DFT results

1. gaseous In(acnac), acnac: 4-methylamino-3-penten-2-onato: PBE0-D3(BJ) d_In-N (central atom-ligand bond) 2.305 Å, d_In-O (central atom-ligand bond) 2.188 Å, partial charge on the central In from IAO population analysis 0.42 e, atoms-in-molecules (AIM) charge of the central In atom 0.69 e
2. Al/Sb co-substituted rutile TiO2 (1 Al and 1 Sb per 16 f.u., each replacing one Ti), lowest arrangement found, stress-free, space group Fmm2, the ideal rutile cell's axes a ≤ b, single domain at 0 K and fixed strain: LDA (remark: the same calculation in r2SCAN+rVV10 missed its lab check; functionals disagree over twofold along one direction; the cell is polar, so this may be a frozen ferroelectric's response; undoped rutile TiO2 comes out much too soft) mean static relative permittivity 167, static dielectric constant ε0 in the a direction 138, static dielectric tensor component εbb 138, total (ionic + electronic) dielectric constant in the c direction 225
3. interstitial H in loosely packed, low-density amorphous InGaZnO4 (4.75 g/cm³), 168-atom sample no. 2, Fermi level at the conduction band minimum, against ½H2: HISS (remark: a learned potential made the glass; not checked against measurements) minimum formation energy among the sites for charge +1 -0.70 eV, lowest formation energy over sites at charge -1, considering only hydride configurations at -1 0.03 eV
4. W (space group Im-3m, cubic), unsupported (100) film with a thickness of 1.11 nm, made, 7 atomic layers, 300 K, current along [011]: RPBE on rescaled r2SCAN geometries (remark: not checked against measurements; the relaxation wasn't fully converged; functionals differ widely on its moments) Sharvin conductance per unit width 13.3 G₀/nm, Sharvin conductance per unit area 0.919 ×10¹⁵ S/m², bulk-normalized ballistic conductance per area 1.12, conductivity relative to bulk at the same constant relaxation time 0.533
5. Mo (space group Im-3m, cubic), unsupported (100) film with a thickness of 0.63 nm, made, 4 atomic layers, with 10.1 H atoms/nm² adsorbed in an ordered layer on the top face, 300 K, current along [011]: RPBE on rescaled r2SCAN geometries (remark: not checked against measurements) ballistic conductance per unit width for a Fermi level shift of -0.2 eV 9.48 G₀/nm, ballistic conductance per unit width for a Fermi level shift of -0.1 eV 8.75 G₀/nm, ballistic conductance per unit width for a Fermi level shift of +0.1 eV 7.84 G₀/nm, ballistic conductance per unit width for a Fermi level shift of +0.2 eV 7.09 G₀/nm
6. potassium adatom on free-standing single-layer 1T-PtS2: r2SCAN+rVV10 (remark: not checked against measurements) binding energy of the free neutral atom to the sheet (positive if bound) 2.35 eV
7. otherwise clean Si(001)-(2×1) with one P substituent in the nearest equivalent top site unbonded to the site, reaction H* + H* → H2(g) (recombinative desorption) at the two atoms of one dimer (Si-H and Si-H), 2.36 nm² cell: RPBE//r2SCAN+rVV10 (remark: not checked against measurements) reaction energy including product desorption 1.74 eV, pre-desorption reaction energy (to adsorbed products) 1.75 eV, desorption energy of the gaseous product 0.00 eV
8. intermediate in the aqueous cleavage of the Si-Si bond of SiH3-SiH3 (a cluster model of silicon) by water (helped by H3PO4), 3 further explicit waters, etchant at 1 mol/L, direct path with no adduct; at this point: with the bond broken and a new group on the center: B3LYP-D4/C-PCM r(Si–Si_leaving) 4.273 Å, new Si–O bond length 1.670 Å, bond angle between the newly attached and departing groups 40 degrees
9. one Br atom replacing one Si atom 3.2 Å under the Si-terminated (110) face of Mo3Si: RPBE on rescaled rev-vdW-DF2 geometries (remark: the same calculation in rev-vdW-DF2 missed its lab check on pure metals) substitution energy of Br for Si (Br referenced to gas-phase HBr minus ½ H2, Si to solid Si) 5.79 eV
10. gas-phase reaction Zr(SiMe3)Cl3 → ZrCl3 + SiMe3: PBE0-D3(BJ) interatomic distance from zirconium to the silicon atom of the leaving ligand in the reactant 2.720 Å, cumulative Wiberg-Mayer bond order of the leaving ligand to the remaining fragment 0.87, inverse compliance constant of the breaking bond 111 N/m, QTAIM charge of the leaving ligand in the reactant -0.15 e, vertical bond dissociation energy, electronic energy only 238 kJ/mol
11. Si-N bond scission by aqueous NH3 in Si(NHSiH3)2F-NHSiH3 (a model cluster for Si3N4), 3 further explicit waters, etchant at 1 mol/L, associative path: r2SCAN-D4/SMD//B3LYP-D4 (remark: this method missed its lab check; ωB97M-V's Si-N barriers are far below those from measured etch rates) Gibbs free energy barrier at 25 °C (largest rise from the reactants or any preceding minimum) 76.2 kJ/mol, base-10 logarithm of the per-bond Eyring rate in s⁻¹ at 25 °C and an etchant concentration of 1 mol L⁻¹ -0.6
12. gaseous NbF2Cl, name: chlorodifluoroniobium: ωB97M-V//ωB97X-D3(BJ) Nb 4d contribution to the orbital from which the electron is removed in vertical ionisation 74 %, Cl 3p contribution to the orbital from which the electron is removed in vertical ionisation 17 %, weight of the vertical-ionisation hole orbital outside the span of the occupied free-atom shells 5 %, r_rms (ionized orbital, vertical ionization) 1.4 Å
13. In-Zn-O in the amorphous phase (In:Zn at. ratio 2:1), O atom (bonded to 3 In; 3.88 Å from the defect) at an O vacancy holding one H (charge -1; as H on metal; the missing O was bonded to 3 In; nearest metals In at 2.0 Å, In at 2.0 Å, In at 2.2 Å, In at 3.3 Å and In at 3.8 Å): r²SCAN (remark: such values missed their lab check; a learned potential made the glass; the structure isn't a minimum in HSE06; it may ionize in a larger cell; metals trap two of the electrons, and in HSE06 such forms are almost never as stable as charge +1; includes a lasting rearrangement of the glass) C_Q(¹⁷O) 4.03 MHz, asymmetry ηQ of the quadrupole coupling tensor 0.60
14. Ga2O3(0 0 1) (space group C2/m, monoclinic), β-gallia-type structure, axes b < c < a, β = 104°, 17.0 Å slab, relaxed in the 1×1 cell, cut between atomic planes 0.71 Å apart, with O outermost on both sides, for the O atom 0.61 Å below the outermost atom: r²SCAN (remark: may depend on the slab's thickness) vertical shift from the bulk lattice site (positive towards the vacuum) 0.30 Å, lateral atomic relaxation from the bulk-truncated position 0.14 Å, QTAIM atomic charge -1.28 e, shortest oxygen-gallium distance 1.918 Å
15. magnesium–argon neutral-atom pair in isolation, lowest electronic state found, spin-unrestricted: scalar-relativistic Hartree-Fock (remark: unlike r2SCAN's) twice the total spin projection (2S_z) at 0.4 Å 2
16. metathesis reaction ZrF4 + BH3 → ZrHF3 + BH2F in the gas phase: CCSD(T)//ωB97X-D3(BJ) (remark: not checked against measurements) enthalpy of reaction at 298 K 73.8 kJ/mol